Calculated properties

## (110)-oriented Rb1 Sb2 Se4 surface (#2), 10.6 Å thick film
HSE06 hybrid DFT results
calculated band gap: 2.11 eV

## β-yttrium pyrosilicate (#12), substitutional lead impurity at the silicon site, site fraction 1/6
DFT-LDA results
remark: doubtful: it includes the strain energy of another functional's geometry
substitution energy: 8.13 eV

## (11-20)-oriented Cd4 Se1 Te4 Zn1 surface (#160), 8.9 Å thick film
SevenNet-0 (machine-learned potential) results
surface energy: 0.16 J/m2

## (110)-oriented Ca2 La1 Rh1 surface (#63), 3.7 Å thick film
r2SCAN+SOC results
work function: 2.48 eV

## Hf1 S6 Se2 Sn3 (#12), neutral sulfur antisite on the selenium site, 24-atom host supercell, chemical potentials taken from the elemental phases
PET-MAD-S 1.6 (machine-learned potential) results
formation energy: -0.24 eV

## (110)-oriented Bi1 In2 Sb1 surface (#122), 7.0 Å thick film
SCAN results
ionization energy: 4.50 eV

## Pb8 S4 Se3 Te1 (#2), neutral lead monovacancy (site 2 of 4), 32-atom host supercell, chemical potentials taken from the elemental phases
MACE-MPA-0 (machine-learned potential) results
formation energy: 1.31 eV

## (001)-oriented In6 Rh5 surface (#71), 20.3 Å thick film
DFT (PBEsol) results
work function: 4.53 eV

## Nb1 Pt14 Ta1 (#123)
r2SCAN meta-GGA results
density of states within about 0.4 eV of the Fermi level: 0.823 states/eV per atom

## Pb6 S7 Sn1 (#71), substitutional arsenic impurity at the sulfur site (site 4 of 4), site fraction 1/14
DFT (PBEsol) results
remark: doubtful: it relaxed to a cell whose proportions differ from the given one's by over 8%
substitution energy: 1.33 eV

## CdHg3S2Te2 (Amm2), neutral S-on-Te antisite (next to 4 Hg), 32-atom cell, from the pure elements
DFT (PBEsol) results
formation energy: -0.14 eV

## HfTi4C2N3 (R3m), Sn substituting for Ti (site 3 of 4), 1 in 16
MACE-MPA-0 (machine-learned potential) results
substitution energy: 5.87 eV

## Rh1 Ta2 V1 (#131)
HSE12s results
density of states within about 0.4 eV of the Fermi level: 0.562 states/eV per atom

## Ti2TaSb (P4/mmm), (110) surface, 4.9 Å film
r2SCAN meta-GGA results
density of states within about 0.2 eV of the Fermi level: 1.259 states/eV per atom

## As1 P1 Rh1 (#14)
r2SCAN meta-GGA results
hole mass (harmonic mean over directions): 0.257 m_e
median energy of the optical transitions: 3.134 eV

## Al3 Ba2 Ge4 Mg1 (#115), neutral germanium monovacancy (site 2 of 3), 30-atom host supercell, chemical potentials taken from the elemental phases
MS-PBEl results
remark: doubtful: it includes the strain energy of another functional's geometry
formation energy: 0.80 eV

## Co3CuAl2 (P3m1), (11-20) surface, 5.2 Å film
DFT (PBEsol) results
mean distance to the nearest neighbour: 2.363 Å
distance between the film's outermost nuclei: 4.284 Å
shortest distance between two atoms: 2.299 Å

## Sr2CaZn9 (C2/m), neutral Zn vacancy (site 1 of 3), 36-atom cell
r2SCAN+rVV10 results
density of states within about 0.4 eV of the Fermi level: 0.441 states/eV per atom

## Ba1 Se4 Sr1 Ti1 (#11), neutral titanium monovacancy, 28-atom host supercell, chemical potentials taken from the elemental phases
N12 results
remark: doubtful: it includes the strain energy of another functional's geometry
formation energy: 5.09 eV

## Ba1 F6 Sn1 V1 (#1), neutral interstitial barium, 27-atom host supercell, chemical potentials taken from the elemental phases
r2SCAN meta-GGA results
remark: doubtful: it includes the strain energy of another functional's geometry
formation energy: -0.13 eV

## C1 Si4 (#5), substitutional phosphorus impurity at the silicon site (site 4 of 5), site fraction 1/32
r2SCAN+D4+SOC results
calculated widest gap near the Fermi level: 0.702 eV
calculated gap between filled and empty levels: 0.000 eV
experiment: Si0.8C0.2 (alloy, amorphous): band gap 2.0 eV (film, plasma-deposited from SiH4 and C2H4)

## C1 Ge1 Si7 Sn3 (#8)
PET-OMat-S (machine-learned potential) results
formation energy: 0.24 eV/atom

## Ba5InSi2 (I4/mcm)
DFT (PBEsol) results
density of states within about 0.4 eV of the Fermi level: 0.885 states/eV per atom

## As1 Cu3 Se4 (#121), substitutional molybdenum impurity at the arsenic site, site fraction 1/4
rev-vdW-DF2 results
density of states within about 0.4 eV of the Fermi level: 0.459 states/eV per atom

## (001)-oriented Au1 Zr8 surface (#139), 6.3 Å thick film
r2SCAN meta-GGA results
calculated band gap: 0.00 eV

## (10-11)-oriented Pt2 Sn3 surface (#167), 11.1 Å thick film
r2SCAN+SOC results
work function: 4.44 eV

## SrBiVO5 (P-1)
HSE06 hybrid DFT results
lattice constant a: 5.878 Å
lattice constant b: 7.108 Å
lattice constant c: 7.199 Å

## As2O3 (arsenic(III) oxide), substitutional germanium impurity at the arsenic site (site 2 of 2) in a sheet, site fraction 1/8
r2SCAN+D3(BJ) results
net spin moment of the cell: 1 μB
largest spin moment on one atom: 0.145 μB

## Au2 Ir3 La4 Rh1 (#8)
r2SCAN-L results
density of states within about 0.4 eV of the Fermi level: 0.611 states/eV per atom
energy of mixing from La2Rh2Au and La2Ir2Au in the Cmmm structure: -1.477 meV/atom

## Cu1 Fe1 Ta4 (#124), substitutional aluminum impurity at the iron site, site fraction 1/4
WC results
density of states within about 0.4 eV of the Fermi level: 0.993 states/eV per atom

## (10-11)-oriented Ta1 Ti2 surface (#191), 9.1 Å thick film
DFT (PBEsol) results
remark: doubtful: the cells may differ in a second way, such as a distortion that only some of them made, so their differences needn't come from the stated change
surface energy: 2.16 J/m2

## (110)-oriented Ag1 Ca3 Mg2 surface (#123), 5.2 Å thick film
MGGAC results
density of states within about 0.2 eV of the Fermi level: 0.647 states/eV per atom